Calculated properties

Within r2SCAN+rVV10, Sn₃TeSe₆ [P2₁/m, no. 11] is found to have an electron occupation of the 5s subshell per tin atom of 1.7, a Sn 5s-band center vs. EF (occupied states) of -6.47 eV, an electron occupation of the 5p subshell per tin atom of 1.9, an electron occupation of the 5s subshell per tellurium atom of 1.9, a Te 5s-band center vs. EF (occupied states) of -12.25 eV and an electron occupation of the 5p subshell per tellurium atom of 3.3.